the (112) LTT La₂NiO₄ surface (terminated by O over half a plane of O and LaO, from the bulk band edges) was studied in r²SCAN+U, where its electron affinity χ equals 1.64 eV. Within r²SCAN with HSE06 band edges, a Fe substitutional on Sc (FeSc) in Sc₂Se₂S (space group C2/m, no. 12) (4g site at (0, 0.34, 0)) is found to have a 300 K emission peak width (FWHM) for capture of a VBM hole by the -1 charge state of 0.33 eV. Within r²SCAN, the (101) surface of LaMnSbO (space group P4/nmm) (ending in Sb over MnO) is found to have an energy of filled surface states above the top of the valence band of 0.52 eV and a mean in-plane tensile surface stress of 0.5 N/m. Within r²SCAN, the (100) Mn₂As surface (space group P4/nmm, no. 129) (terminated by Mn₂As over Mn₂As) is found to have a γ_surf of 1.06 J m⁻². Within r²SCAN+rVV10, the (210) rock-salt SrS surface (terminated by half a plane of SrS over SrS) is found to have an energy of filled surface states above the top of the valence band of 0.32 eV and a mean in-plane tensile surface stress of 0.6 N/m. F diffusing interstitially in zinc-blende BN (charge state +1) was studied in HSE (remark: r2SCAN's barrier changed by +0.38 eV from the smaller supercell to the larger, so it may not be converged in the cell's size), where its barrier to long-range migration in three dimensions equals 2.12 eV. Within r²SCAN, the (112) Sr₅InGe₂ surface (space group I4/mcm, no. 140) (terminated by half a plane of Sr over Sr) is found to have a site-projected magnetic moment of the outermost In atoms of 0.28 μ_B. Within r²SCAN, the (311) Mg₅In₅Ga₂ surface (space group C2/m, no. 12) (terminated by Mg₅In₅Ga₂ over Mg₅In₅Ga₂) is found to have a work function Φ of 3.77 eV. Within r²SCAN with HSE06 band edges, antisite Sn on the Mg sublattice (SnMg) in kesterite-type Cu₂MgSnSe₄ (remark: further charges may be stable) is found to have a 300 K emission peak width (FWHM) for capture of a VBM hole by the +1 charge state of 0.28 eV. A Ga-site vacancy (VGa) in CaGa₂S₄ (space group Fddd, no. 70) (Wyckoff position 32h (0.09, 0.3, 0.25), at the chemical potential limit most favourable to the defect) was studied in r²SCAN with HSE06 band edges (remark: further charges may be stable), where its formation energy with the Fermi level at midgap equals 1.92 eV. A self-trapped hole in SmBO3 (space group P-1) was studied in r²SCAN, where its E_ST equals 1.06 eV, its E_t − E_v equals 2.78 eV and its lattice distortion energy equals 1.72 eV. Within r²SCAN+rVV10, AuSbO₄ (space group Cmmm, no. 65) is found to have a layer exfoliation energy of 31.1 meV/Å², an exfoliation energy per atom of 104 meV atom⁻¹ and an IE (monolayer) of 7.78 eV.